Simulation summary

According to rev-vdW-DF2, chd adsorbed on Ru(0001) precovered with 3.1 Me-amd per nm² (1.59 nm² cell, Me-amd: N,N'-dimethylacetamidinate, chd: 1,3-cyclohexadiene) has a longest carbon-carbon bond length in the adsorbate of 1.53 Å.